1. Cs2Ni3Se4 [Fmmm], neutral Ni interstitial, 36-atom cell: DFT (PBE) largest shift of a host atom 1.127 Å
2. trigonal Ga6N5P [P3m1, No. 156], neutral Li interstitial, 36-atom cell: r2SCAN meta-GGA largest shift of a host atom 0.110 Å